Simulation summary

crystal & symmetry & theory & result \\
\hline
CsTaB$_{6}$O$_{12}$ & R$\bar{3}$ & r²SCAN+rVV10 & average volume per atom 12.2 Å3/atom \\
Ca$_{2}$AgO$_{3}$ & Immm & r²SCAN+rVV10, from the optical spectrum & Drude plasma energy ħω_p 2.92 eV \\
HgIn$_{2}$S$_{2}$ & P$\bar{3}$m1 & r²SCAN+rVV10 & density 5.95 g cm⁻³; E$_{hull}$ (compound itself excluded from the hull) 48 meV per atom \\
Hg$_{2}$GeSe & P$\bar{3}$m1 & r²SCAN+rVV10, for the best-conducting or the mean polarisation & lowest plasmon energy (best-conducting or mean polarization) 11.60 eV \\